Simulation summary

[rMS-RPBEl] tetragonal Nb2Ir3 [I4/mmm] (remark: doubtful: it includes the strain energy of another functional's geometry): ΔEf = -0.34 eV/atom
[r2SCAN meta-GGA] palmierite-type K2PbMo2O8: ΔEf = -2.17 eV/atom
[r2SCAN meta-GGA] tetragonal Nb3Mo5 [P4/mmm]: ΔEf = -0.13 eV/atom
[HSE06 hybrid DFT] cubic CaTiS3 [Pm-3m] (remark: doubtful: it includes the strain energy of another functional's geometry): ΔEf = -1.47 eV/atom
[HSE06 hybrid DFT] tetragonal CrMnPt4Al2 [P4/mmm] (remark: not the ground state): ΔEf = -0.92 eV/atom
[MACE-MPA-0 (machine-learned potential)] orthorhombic Hf2TiFe4Ge4 [Immm]: ΔEf = -0.43 eV/atom
[DFT-LDA] VRh8 [I4/mmm] (remark: doubtful: it includes the strain energy of another functional's geometry): ΔEf = -0.16 eV/atom
[MACE-MPA-0 (machine-learned potential)] Ti5In4Ge [P4/mmm]: ΔEf = -0.23 eV/atom